Simulation summary

At the r2SCAN+rVV10 level, a random alloy of Ag0.875Cu0.125InSe2 (I-42d) shows an energy of formation of -0.50 eV/atom.
At the r2SCAN with HSE06 band edges level, chromium at the cadmium position (Cr_Cd) in Cd2Si2AsP3 (C2, #5) (optimal growth conditions for forming the defect) shows a formation energy with Fermi level at valence band top (charge +2) of 0.65 eV, a formation energy with Fermi level at valence band top (charge +1) of 0.47 eV, a formation energy with Fermi level at valence band top (charge 0) of 0.82 eV and a formation energy with Fermi level at valence band top (charge -1) of 2.28 eV.
According to r²SCAN, a neutral Zr vacancy in ZrCoSi (Pnma) (Zr-rich) has a defect formation energy of 4.23 eV.
At the r2SCAN+rVV10 with HSE06 band edges level, a missing tellurium atom (V_Te) in Cu2HgSiTe2Se2 (C2, #5) (optimal growth conditions for forming the defect) shows a formation energy with Fermi level in mid gap of 1.47 eV.
According to r2SCAN with HSE06 band edges, a missing hydrogen atom (V_H) in CsMgH3 (R-3m, #166) (Wyckoff site 18h, x = 0.14, y = 0.86, z = 0.56, in equilibrium with the competing phases the compound would decompose into) (remark: further charges may be stable) has a formation energy with Fermi level at valence band top (charge +1) of -1.95 eV, a formation energy with Fermi level at valence band top (charge 0) of 0.93 eV and a formation energy with Fermi level at valence band top (charge -1) of 5.03 eV.
According to r2SCAN with HSE06 band edges, C on As's site in ZnSiAsP (I212121) (in the growth that favours it most) has a formation energy with Fermi level at valence band top (charge 0) of 2.46 eV and a formation energy with Fermi level at valence band top (charge -1) of 2.50 eV.
At the r2SCAN+U level, the (110) Sr3Ti2VO9 surface (C2/m, #12) (terminated by half a layer of O over SrVO, from the bulk band edges) shows an electron affinity of 4.41 eV.
According to HSE, hydrogen in an interstitial position (H_i) in Sr3Sc2O6 (I4/mmm, #139) has a transition level above valence band (+1/-1) of 2.42 eV and a transition level below conduction band (+1/-1) of 1.62 eV.
According to r2SCAN with HSE06 band edges, interstitial oxygen (O_i) in β-TeO3 has an emission width at 300 K (electron capture at charge +2) of 0.63 eV.
At the r2SCAN with HSE06 band edges level, Cl on O's site in NaZnPO4 (P21/c) (site 4e at 0.31 0.64 0.09, in the growth that favours it most) shows a formation energy with Fermi level in mid gap of 1.40 eV.
According to r2SCAN+rVV10 with HSE06 band edges, Li on Cd's site in Cu2CdSnTe2S2 (Fmm2) (in the growth that favours it most) has a formation energy with Fermi level in mid gap of 0.17 eV.
At the HSE level, Si on B's site next to a vacancy of N in BN (F-43m) (remark: shallow levels aren't counted) shows a highest stable charge of 2 e and a lowest stable charge of -2 e.
At the HSE level, the (001) CaGe4O9 surface (C2, #5) (terminated by O over GeO2 and Ge, from the bulk band edges) shows an ionization energy of 9.36 eV.
According to r2SCAN+rVV10, the (110) AgAlSiSe4 surface (I-4, #82) (terminated by half a layer of Se over Al and, on the other side, terminated by half a layer of Se over AgSiSe2) has a mean surface energy of 0.82 J/m² and a mean tensile surface stress averaged over directions of 0.8 N/m.
At the r2SCAN+rVV10 level, the (011) surface of Cs2Mn3Te4 (Ibam) (ending in Mn over Te) shows a surface energy of 0.47 J/m2.
At the r²SCAN level, the (110) surface of Pb6CdTeO10 (C2221) (ending in Pb over half a plane of Pb2O2 and O) shows a tensile surface stress averaged over directions of 0.1 N/m.
At the r2SCAN with HSE06 band edges level, K on Ba's site in BaZrO3 (R-3c) (in the growth that favours it most) (remark: further charges may be stable) shows a formation energy with Fermi level in mid gap of -0.69 eV.
According to r²SCAN, the (100) Ba2Ag(PO4)2 surface (C2/m, #12) (terminated by half a layer of Ag over O, from the bulk band edges) has an electron affinity of 5.16 eV.
At the r2SCAN with HSE06 band edges level, La on Ca's site in CaGe2O5 (Pbam) (in the growth that favours it most) shows a formation energy with Fermi level in mid gap of -0.62 eV.
According to r²SCAN, a disordered solid solution of B0.633Ni0.367As (F-43m, #216) has a mean nearest neighbour distances (B–As) of 2.08 Å and a mean nearest neighbour distances (Ni–As) of 2.28 Å.
According to r2SCAN with HSE06 band edges, a missing oxygen atom (V_O) in AgGeSbO5 (C2/c, #15) (at (0, 0.08, 0.25) on a 4e lattice site) has a transition level above valence band (0/-1) of 1.98 eV and a transition level below conduction band (0/-1) of 0.12 eV.
At the HSE level, the (10-11) BaNbO3 surface (P63/mmc, #194) (terminated by BaO over Nb, from the bulk band edges) shows an electron affinity of 1.94 eV.
According to HSE, a defect pair of a missing silicon atom and an oxygen antisite on the nitrogen site (V_Si–O_N) in sinoite (Si2N2O) (remark: O_N–v_Si(-3) may not be converged; O_N–v_Si can rearrange into a lower defect) has a net spin moment (charge -3) of 0 μB.
At the DD-RSH-CAM level, zirconium at the lanthanum position (Zr_La) in La3AgSiS7 (P63, #173) (remark: further charges may be stable) shows a transition level above valence band (+1/0) of 2.34 eV and a transition level below conduction band (+1/0) of 0.75 eV.
At the r2SCAN with HSE06 band edges level, carbon at the nitrogen position (C_N) in Mg2TaN3 (C2/m, #12) (site multiplicity 4, Wyckoff letter i, coordinates 0.23, 0, 0.74) (remark: further charges may be stable) shows a transition level above valence band (0/-1) of 0.21 eV and a transition level below conduction band (0/-1) of 1.92 eV.
According to HSE, a defect pair of magnesium at the hafnium position and lutetium at the hafnium position (Mg_Hf–Lu_Hf) in monoclinic HfO2 (remark: the host may rearrange around Lu_Hf–Mg_Hf(+2); the host may rearrange around Mg_Hf(+2)) has a binding energy (positive if they attract) (Fermi level at the host's own trapped hole's level) of 0.51 eV.
At the r²SCAN level, the (101) surface of AgMg2AlS4 (I-42m) (ending in half a plane of Ag over S) shows a surface energy of 0.66 J/m2.
According to r2SCAN with HSE06 band edges, a missing oxygen atom (V_O) in β-La2WO6 (Wyckoff position 4a (0.17, 0.3, 0.25)) (remark: further charges may be stable) has a zero phonon line (hole capture at charge +1) of 3.91 eV, a relaxation energy (hole capture at charge +1) of 1.33 eV, a mean phonon energy (hole capture at charge +1) of 60 meV, a lower bound on the Huang Rhys factor (hole capture at charge +1) of 22.4, a classical barrier to nonradiative capture (hole capture at charge +1) of 1.24 eV and an emission peak if radiative (hole capture at charge +1) of 2.57 eV.
At the r2SCAN+rVV10 level, CuNiTe (C2/m) shows a theoretical layer band gap of 0.00 eV.
At the r2SCAN+U level, the (10-10) surface of Ca2VO3 (P-3m1) (ending in CaO over VO, from the bulk band edges) shows an ionization energy of 3.63 eV.
At the r²SCAN level, a random alloy of HfO1.958Se0.042 (P21/c) shows a mixing energy of 40.9 meV/atom, an interaction parameter of 3.004 eV per shared site, a density of 10.14 g/cm³ and a volume above Vegard's law of -0.8 %.
At the r2SCAN with HSE06 band edges level, titanium at the niobium position (Ti_Nb) in Li3NbO4 (P2/c, #13) (remark: further charges may be stable) shows an emission width at 300 K (electron capture at charge 0) of 0.79 eV.